First-principles data

Nb₂WMo₂ in #166 | PBEsol | heat of formation -0.09 eV per atom
WMoSi₄ in #65 | LDA | heat of formation -0.52 eV per atom